According to r2SCAN, Sr₃SeF₃ [R-3] has a V/N of 23.1 Å³/atom. According to r²SCAN+rVV10, CsLiHgS₂ [Cmme] has a V/N of 26.9 Å³/atom. At the r2SCAN level, TaV5S2 [Immm] shows a V/N of 13.8 Å³/atom. At the r²SCAN+rVV10 level, C14H20Co3N22O10 [P-1] shows a V/N of 10.7 Å³/atom. At the r2SCAN level, MoPd₃ [R-3m] shows a V/N of 15.0 Å³/atom. At the r2SCAN level, La2Pd3InSi4 [P-4m2] shows a V/N of 19.2 Å³/atom. At the r²SCAN+U level, CrP₂O₇ [C2] shows a V/N of 10.9 Å³/atom. At the r2SCAN level, Ag₂Au [Cmcm] shows a V/N of 17.4 Å³/atom.